We ran PBE0-D3(BJ) on r²SCAN+rVV10 geometries on the reaction Si-O + H2S → Si-SH + H-O of one molecule with one Si-O bond in Si<sub>42</sub>C<sub>10</sub>O<sub>64</sub> model of amorphous silicon oxycarbide containing 9 at.% carbon and no hydrogen (attack at the Si of one SiO4 unit, 1.63 Å bond taken as typical, leaving O shared by 2 Si with a bridging angle of 134°) (remark: the same calculation in r2SCAN+rVV10 missed its lab check on reaction energies; the glass is a bond-switching model) and found that its reaction energy (from the free gas and the empty glass, negative if favourable) is 1.40 eV.
When one Hf atom on a free-standing trigonal-prismatic (1H) MoTe<sub>2</sub> monolayer missing one Te atom from its upper face (binding site reached from above, in-plane periodic sheet, 62 atoms per cell excluding the adatom) is calculated with HSE06+rVV10 on r²SCAN+rVV10 geometries, the highest filled level relative to the vacuum (on the atom's side) is -5.03 eV and the lowest empty level relative to the vacuum (on the atom's side) is -3.62 eV.
When the band of the Si-O stretch of O bonded to Hf and Si (one mode per cell) at the reacting site before the step O-H* + (O)2Hf(NEtMe)2* → (O)3Hf(NEtMe)* + HNEtMe (earlier: Hf(NEtMe)4 binds at O-H and loses NEtMe as HNEtMe, then the grafted group loses NEtMe as HNEtMe to another O-H) on amorphous SiO<sub>2</sub> with 4.1 OH/nm² (1.5 nm² surface cell) is calculated with r²SCAN+rVV10 (remark: not checked against measurements; one small patch, and a learned potential made the glass), the infrared intensity (per cell, field normal to the surface) is 1.5 km/mol.
When migration of the Be interstitial in hexagonal pentatitanium trisilicide [P6<sub>3</sub>/mcm] is calculated with PBEsol on r²SCAN geometries (remark: not checked against measurements), the migration barrier (along [001]) is 1.36 eV, the migration barrier (in all three dimensions) is 2.59 eV and the solution energy at the highest saddle (against bulk Be) is 2.09 eV.